Computed values

Li2MgCdBi2 in P-4m2, No. 115 | HSE | calculated band gap 0.32 eV